Simulation summary

WPtCd [P4/nmm], -1.5% biaxial strain in the (001) plane
functional: LAK
electronic density of states near the Fermi level (within about 0.2 eV): 0.383 states/eV per atom

TbY2AuZn2 [P-3m1]
functional: HSE06
electronic density of states near the Fermi level (within about 0.2 eV): 0.580 states/eV per atom
electron spin polarization in an energy window around EF: 0.69 %
largest local spin magnetic moment μ_spin: 6.149 μ_B

GdSeF [P4/nmm]
functional: r²SCAN+SOC
directionally averaged hole effective mass (harmonic mean): 0.370 m0
largest local spin magnetic moment μ_spin: 6.700 μ_B
magnitude of the largest atomic orbital magnetic moment: 0.002 μ_B

Ga3In2As4Sb [R3m]
functional: r2SCAN
remark: without LO-TO splitting
top zone-centre optical mode: 258 1/cm

Pt2Mo-type VNi2, +3% uniaxial strain along [001], other dimensions held
functional: PET-OMAD-S (machine-learned potential)
lowest q = 0 optical phonon frequency ν_opt (minus sign if imaginary): 182.5 1/cm

YZn2Ga2 [Fmmm]
functional: BLYP
theoretical band gap: 0.00 eV

NbSnS2Se2 [P-6m2], at 2 GPa
functional: LDA
electronic density of states near the Fermi level (within about 0.2 eV): 0.545 states/eV per atom

GaAl3Sb3As [Pmm2], -1.5% biaxial strain in the (100) plane
functional: PBE0-1/3
lowest q = 0 optical phonon frequency ν_opt (minus sign if imaginary): 66.11 1/cm